Calculated properties

DFT (LDA) run on orthorhombic AuAg12Sn3 (Amm2, no. 38) finished: density of states within about 0.4 eV of the Fermi energy = 0.291 states/eV per atom
MS-B86bl run on monoclinic V5Cu (C2/m, no. 12) finished: density of states within about 0.4 eV of the Fermi energy = 1.151 states/eV per atom
DFT (r2SCAN) run on ZrIrIn5 (P4/mmm), neutral Zr interstitial, 28-atom cell finished: density of states within about 0.4 eV of the Fermi energy = 0.424 states/eV per atom
DFT (LDA) run on orthorhombic Mn3Co5 (Pmm2, no. 25) finished: density of states within about 0.4 eV of the Fermi energy = 1.344 states/eV per atom, spin polarization near the Fermi level = 2.90 %, maximum spin magnetic moment on a single atom = 1.293 Bohr magnetons
rev-vdW-DF2 run on 1T-HfTe2, Y replacing Hf, 1-in-9 replacement (remark: doubtful) finished: density of states within about 0.4 eV of the Fermi energy = 0.248 states/eV per atom
DFT (r2SCAN) run on tetragonal Mn2FeB2 (P4/mbm, no. 127) finished: density of states within about 0.4 eV of the Fermi energy = 0.484 states/eV per atom, spin polarization near the Fermi level = 35.00 %, maximum spin magnetic moment on a single atom = 2.450 Bohr magnetons
SCAN run on TiCr2 (Fd-3m) finished: density of states within about 0.4 eV of the Fermi energy = 0.608 states/eV per atom
hybrid DFT (HSE06) run on orthorhombic LiFe2P2 (Fmmm, no. 69) finished: density of states within about 0.4 eV of the Fermi energy = 0.461 states/eV per atom
DFT (r2SCAN) run on tetragonal Mg2LaSi2 (P4/mmm, no. 123), neutral Si monovacancy, 40-atom supercell finished: density of states within about 0.4 eV of the Fermi energy = 0.312 states/eV per atom
DFT (PBEsol) run on monoclinic HfNbNiGe2 (C2/m, no. 12), W replacing Hf, 1-in-6 replacement (remark: doubtful: the average over energy may be far from the value at the Fermi level itself, and can even change the other way) finished: density of states within about 0.4 eV of the Fermi energy = 0.490 states/eV per atom
hybrid DFT (HSE06) run on tetragonal In4SbTe3 (I4/mmm, no. 139), Br replacing Te (site 2 of 2), 1-in-12 replacement finished: density of states within about 0.4 eV of the Fermi energy = 0.318 states/eV per atom
r²SCAN+D3(BJ)-ATM run on trigonal Y2Pd6P3 (P31m, no. 157) finished: density of states within about 0.4 eV of the Fermi energy = 0.408 states/eV per atom
r²SCAN+rVV10 run on Cu3Au-type PtNi3, Pd replacing Ni, 1-in-24 replacement finished: density of states within about 0.4 eV of the Fermi energy = 1.129 states/eV per atom, spin polarization near the Fermi level = -71.45 %, total spin moment per cell = 23.03 Bohr magnetons, maximum spin magnetic moment on a single atom = 0.927 Bohr magnetons
DFT (PBEsol) run on orthorhombic Ti3Nb3C2 (Pmm2, no. 25) finished: density of states within about 0.4 eV of the Fermi energy = 0.730 states/eV per atom, E_mix (ref. Nb3C and Ti3C, both Pmmn) = 6.900 meV per atom
r²SCAN+rVV10 run on tetragonal Ni3Zn (I4/mmm, no. 139), neutral Zn monovacancy, 32-atom supercell finished: density of states within about 0.4 eV of the Fermi energy = 0.841 states/eV per atom, spin polarization near the Fermi level = -55.01 %, total spin moment per cell = 10.93 Bohr magnetons, maximum spin magnetic moment on a single atom = 0.602 Bohr magnetons
vdW-DF-C09 run on monoclinic Zr3TaWC5 (Cm, no. 8) finished: density of states within about 0.4 eV of the Fermi energy = 0.275 states/eV per atom